Benchmark for CuCr2O4 (Fd-3m)

Lattice constant a. In the lab it is 8.35 Å (spinel). Calculations give 8.371 Å with GGA-PBE, 8.243 Å with GGA-PBEsol, 8.454 Å with PBE+U and 8.296 Å with r²SCAN.